We ran DFT (LDA) on Co2NiAl3 (space group P3m1) and found that its net magnetic moment is 0.52 μB/atom.
When WV2S2Se4 (space group P3m1) (+4.5% shear strain between [11-20] and [1-100]) is calculated with r²SCAN+rVV10, the net magnetic moment is 0.22 μB/atom.